DFT results

Crystal; Symmetry; System; Method; Remark; Result; lab value
Al₃Rh; P-6m2; (11-20)-oriented surface, 8.7 Å thick; GGA-PBEsol; -; "average distance from each atom to its closest neighbor 2.529 Å; z_max − z_min of the slab's atomic positions 7.252 Å; separation of the closest pair of atoms 2.416 Å"; -
B₂FeZr₂; P4/mbm; -; GGA-PBE; -; "average DOS within approximately ±0.4 eV of the Fermi level 0.422 states/eV per atom; spin polarization P close to the Fermi level 7.76 %; largest local spin magnetic moment μ_spin 0.489 Bohr magnetons"; -
silicon carbide; P6₃/mmc; (10-10)-oriented surface, 7.4 Å thick; r2SCAN+rVV10; -; electron work function 6.25 eV; SiC (phase not stated): work function = 3.5 eV (thermionic emission)
IrO₈Ru₂Ti; P2/m; -; MACE-MPA-0 (machine-learned potential); -; volume 11.0 Å3/atom; -
Ag₂CuS₂TaTe₂; Cmm2; -; PET-OMat-S (machine-learned potential); -; bulk elastic modulus 25 GPa; -
O₆Si₂Ti; C222; neutral Ti vacancy, 36-atom supercell; HSEsol; doubtful; calculated largest eigenvalue gap in the neighborhood of the Fermi level 2.445 eV; -
gallium(III) phosphide; -; neutral Ga vacancy, supercell of 32 atoms, under gallium-rich conditions; MS2; doubtful: it includes the strain energy of another functional's geometry; E_form 4.50 eV; -
LuNbO4; P2/c; -; r²SCAN; -; average electron effective mass 2.28 m0; -